First-principles data

crystal; space group; system; method; remark; result
(100)-oriented Al₁₆Rh₇Zr₆ surface; Fm-3m, #225; outermost layer 4 Al, subsurface Zr; DFT-r2SCAN; -; work function 4.3 eV
WC-type tantalum nitride; P-6m2, #187; W–vacancy pair moving on the Ta sublattice; DFT-r2SCAN; -; "migration energy barrier along the [0 0 1] direction 3.96 eV; energy of the highest-lying transition state in which the impurity atom moves 2.14 eV; Em (3D, upper bound) 4.30 eV"
(001)-oriented K₂NiZr₂F₁₂·6H₂O surface; P2₁/c, #14; outermost layer H, subsurface 2 F; r²SCAN+U; -; half the trace of the surface stress tensor (tensile positive) 0.4 N/m
Nb₉IrS₂₀; P-1, #2; -; r²SCAN+rVV10; -; "bulk interlayer spacing 5.93 Å; shortest interlayer contact distance d_min 3.37 Å"
Sb₄Se₃S₃; Pmc2₁, #26; Sb vacancy, 2b site (0.5, 0.42, 0.94), under growth conditions most favorable to the defect; r²SCAN+rVV10 with HSE06 band edges; further charges may be stable; "ΔEf(q = +1) with the Fermi energy at the VBM 0.38 eV; ΔEf(q = 0) with the Fermi energy at the VBM 1.56 eV; ΔEf(q = -1) with the Fermi energy at the VBM 1.96 eV; ΔEf(q = -2) with the Fermi energy at the VBM 2.77 eV; ΔEf(q = -3) with the Fermi energy at the VBM 2.85 eV"
RhPSe; P2₁3, #198; Rh vacancy, in the growth limit that most favours this defect; r²SCAN with HSE06 band edges; further charges may be stable; "ΔEf(q = +3) with the Fermi energy at the VBM 1.60 eV; ΔEf(q = +2) with the Fermi energy at the VBM 1.87 eV; ΔEf(q = +1) with the Fermi energy at the VBM 2.29 eV; ΔEf(q = 0) with the Fermi energy at the VBM 2.87 eV; ΔEf(q = -1) with the Fermi energy at the VBM 3.85 eV; ΔEf(q = -2) with the Fermi energy at the VBM 4.96 eV"
molybdenite (molybdenum disulfide); P6₃/mmc, #194; K on the Mo site; r²SCAN+rVV10 with HSE06 band edges; further charges may be stable; "unpaired electron count at charge 0 1; unpaired electron count at charge -2 1; unpaired electron count at charge -3 0.00"
(001)-oriented BeAg₂SiS₄ surface; I-4, #82; outermost layer a half layer of AgBe, subsurface 2 S, from the bulk band edges; DFT-r2SCAN; -; ionisation energy 6.4 eV